At the DFT (r2SCAN) level, the (110) surface of Ta4Nb2C5 [C2/m] (13.5 Å film) shows a mean distance to the nearest neighbour of 2.107 Å, a distance between the film's outermost nuclei of 12.45 Å and a shortest distance between two atoms of 2.010 Å.